First-principles data

the product complex of the gas-phase ligand exchange Zn(C2H5)2 + Al(N(CH3)2)3 → Zn(N(CH3)2)(C2H5) + Al(N(CH3)2)2(C2H5), singlet; PW6B95-D3(BJ)//ωB97X-D3(BJ) (remark: not checked against measurements); H − H(separated reactants) at 298 K -136.4 kJ mol⁻¹